Compound & Symmetry & System & Method & Result \\
\hline
LiAg2 & P-3m1 & Cu incorporated on the Li sublattice (Cu_Li), 1-in-9 replacement & PBE+D4 & density of states within about 0.4 eV of the Fermi level 0.277 states/eV per atom \\
TaNb & Pm-3m & - & GGA-PBEsol & lattice constant a 3.276 Å; density 12.93 g/cm³; mean distance to the nearest neighbour 2.837 Å; shortest distance between two atoms 2.837 Å \\
RbGdS2 & R-3m & (11-20) facet, 6.1 Å thick film & GGA-PBEsol & ionization potential 4.00 eV \\
silver indium telluride & R3m & (11-20) facet, 9.3 Å thick film & PET-MAD-S 1.6 (machine-learned potential) & surface energy 0.20 J/m2 \\